Simulation summary

Compound; Theory; Remark; Distance to the nearest Pt atom (at the step's foot) [Å]; Bader charge (at the step's foot) [e]; Magnitude of its Hirshfeld spin moment (at the step's foot) [μB]
a single W adatom at a close-packed step of Pt(100); r²SCAN+rVV10; the adatom is metastable, as it's lower once it enters or rearranges the surface; 2.45; 1.26; 0.64